First-principles data

AlNiRuTi in P4mm, #99, (110)-oriented surface, 8.7 Å thick layer
functional: DFT (PBE)
mean distance to the nearest neighbour: 2.522 Å
distance between the film's outermost nuclei: 6.674 Å
shortest distance between two atoms: 2.457 Å

ordered W0.5Mo0.5 in Cmmm, #65, (010)-oriented surface, 18.0 Å thick layer
functional: DFT (PBE)
mean distance to the nearest neighbour: 2.708 Å
distance between the film's outermost nuclei: 15.56 Å
shortest distance between two atoms: 2.669 Å

galena (PbS) in Fm-3m, (001) surface, 11.8 Å film
functional: DFT (PBEsol)
mean distance to the nearest neighbour: 2.738 Å
distance between the film's outermost nuclei: 8.728 Å
shortest distance between two atoms: 2.729 Å

alpha-quartz silicon(IV) oxide in P3_121, #152, (0001)-oriented surface, 7.3 Å thick layer
functional: DFT (PBEsol)
mean distance to the nearest neighbour: 1.587 Å
distance between the film's outermost nuclei: 6.448 Å
shortest distance between two atoms: 1.520 Å

C2SiTi in P6_3mc, #186, (11-20)-oriented surface, 8.0 Å thick layer
functional: DFT (PBE)
mean distance to the nearest neighbour: 1.888 Å
distance between the film's outermost nuclei: 6.587 Å
shortest distance between two atoms: 1.788 Å

MgO, (001) film, about 8 Å thick, with Se for the outermost O
functional: DFT-LDA
mean distance to the nearest neighbour: 2.348 Å
height between the outermost atoms: 10.64 Å
distance from a replaced site to the nearest atom of the rest of the film: 2.711 Å

LaSO in Cmce, (110) surface, 8.0 Å film
functional: DFT (r2SCAN)
mean distance to the nearest neighbour: 2.197 Å
distance between the film's outermost nuclei: 7.217 Å
shortest distance between two atoms: 2.088 Å

ZrSe2 in Pca21, (100) surface, 13.3 Å film
functional: DFT (PBEsol)
mean distance to the nearest neighbour: 2.586 Å
distance between the film's outermost nuclei: 12.18 Å
shortest distance between two atoms: 2.449 Å

graphite (carbon) in P6_3/mmc, #194, two-dimensional crystal, layer count 2
functional: rev-vdW-DF2
mean distance to the nearest neighbour: 1.425 Å
height between the outermost atoms: 3.364 Å
mean spacing of the layers: 3.364 Å

FeCo2Ni2 in C2/m, (100) surface, 7.1 Å film
functional: DFT (PBEsol)
mean distance to the nearest neighbour: 2.383 Å
distance between the film's outermost nuclei: 6.153 Å
shortest distance between two atoms: 2.362 Å

CoFe in Cmmm, #65, (010)-oriented surface, 6.0 Å thick layer
functional: DFT (PBEsol)
mean distance to the nearest neighbour: 2.382 Å
distance between the film's outermost nuclei: 4.021 Å
shortest distance between two atoms: 2.350 Å

ordered Mg0.5Hg0.5Se0.5Te0.5 in R3m, #160, (11-20)-oriented surface, 4.4 Å thick layer
functional: DFT (PBEsol)
mean distance to the nearest neighbour: 2.616 Å
distance between the film's outermost nuclei: 3.056 Å
shortest distance between two atoms: 2.505 Å

MgTe in P63mc, (10-10) surface, 4.0 Å film
functional: DFT (PBE)
mean distance to the nearest neighbour: 2.734 Å
distance between the film's outermost nuclei: 2.662 Å
shortest distance between two atoms: 2.732 Å

HfZr3 in P-6m2, (11-20) surface, 9.5 Å film
functional: DFT (PBEsol)
mean distance to the nearest neighbour: 3.012 Å
distance between the film's outermost nuclei: 7.713 Å
shortest distance between two atoms: 2.983 Å

chalcopyrite copper thiogallate, (110)-oriented surface, 9.4 Å thick layer
functional: DFT (r2SCAN)
mean distance to the nearest neighbour: 2.244 Å
distance between the film's outermost nuclei: 8.211 Å

ordered W0.5Mo0.5GeSi in Amm2, #38, (010)-oriented surface, 9.3 Å thick layer
functional: DFT (PBE)
mean distance to the nearest neighbour: 2.558 Å
distance between the film's outermost nuclei: 7.436 Å
shortest distance between two atoms: 2.532 Å